DFT results

mBEEF predicts that Mg4ZnS4Te (I-4) has an enthalpy of formation of -1.3 eV per atom.

r²SCAN predicts that Bi2 Ca1 Mg5 N2 (I4/mmm, no. 139) has an enthalpy of formation of -0.7 eV per atom.

HSE06 gives Cu4 P2 Sr1 (R-3m, no. 166) an enthalpy of formation of -0.5 eV per atom.

GGA-PBEsol predicts that Cl2 H1 In1 (R-3m, no. 166) has an enthalpy of formation of -0.6 eV per atom.